Computed values

- Ca$_3$TiO$_5$ (P2$_1$/c), NM calculation: r²SCAN calculated energy gap 3.4 eV
- cesium perchlorate (CsClO$_4$) (P4/nbm): HSE06 calculated energy gap 7.4 eV